Ta on W's site beside O on Se's site in free-standing monolayer 2H-WSe2 by rev-vdW-DF2 (remark: not checked against measurements) => binding energy (positive if they attract) (between neutral defects) 0.22 eV